Simulation summary

WO3 in P-421m was studied in PBEsol (remark: doubtful), where its effective mass of electrons equals 0.33 m₀. Measurements on WO3 (P21/c) find an electron mass of 0.9 m_e (298 K, approximate value).
Within HSE06+D3(BJ), monoclinic C12H16CdN2S8 in C2/m, No. 12 is found to have a theoretical E_g of 2.41 eV.
Within rev-vdW-DF2, AsFCl2 in Cm (at 4 GPa) is found to have a theoretical smallest valence-to-conduction band gap at the same k-point of 2.946 eV.
Within LDA, Co3Pd in Pmmn is found to have a net magnetization of 1.36 μB per atom.